Simulation summary

When a pair made of a substitutional Si impurity at the Hf site and a substitutional Si impurity at the Hf site in baddeleyite-type HfO2 (total magnetic moment 0 μB for q = -2 and 1 μB for q = -3, metastable configuration at q = -2) is calculated with DD-r²SCAN (remark: a lower electronic state was found; one charge is never the lowest (negative U); the pair isn't bound at some charges; the host also self-traps holes; such values missed their lab check), the vertical emission energy for radiative hole capture at charge state -3 is 3.61 eV.
When a vacancy of O next to a vacancy of Zr in HfZrO4 [Pc] (on the O site with 2 Hf + 1 Zr neighbours at a mean 2.11 Å, net spin 1 μB at charge +1 and 0 μB at charge 0, in a metastable form at charge 0) is calculated with DD-r²SCAN (remark: such values missed their lab check), the photon energy of vertical emission on electron capture at charge +1, if radiative is 2.78 eV and the optical ionization energy (vertical) for electron detrapping from charge 0 is 5.99 eV.
We ran DD-r²SCAN on a vacancy of Ga next to interstitial F in wurtzite GaN [P63mc] (net spin 2 μB at charge 0 and 1 μB at charge -1) (remark: the same atoms are lower as another defect; the spin is unsure; such values missed their lab check) and found that its photon energy of vertical emission on electron capture at charge 0, if radiative is 1.15 eV, its optical ionization energy (vertical) for electron detrapping from charge -1 is 2.41 eV, its vertical emission energy for radiative hole capture at charge state -1 is 1.28 eV and its vertical photoionisation energy for hole release from charge state 0 is 2.54 eV.
When a substitutional Ge impurity at the Al site in α-Al2O3 (net spin moment: 1 μB for charge 0, 0 μB for charge -1) is calculated with HSE06 (remark: one charge is never the lowest (negative U); such energies were too low in their lab check), the photon energy of vertical emission on electron capture at charge 0, if radiative is 1.08 eV, the optical ionization energy (vertical) for electron detrapping from charge -1 is 4.51 eV, the vertical emission energy for radiative hole capture at charge state -1 is 3.60 eV and the vertical photoionisation energy for hole release from charge state 0 is 7.04 eV.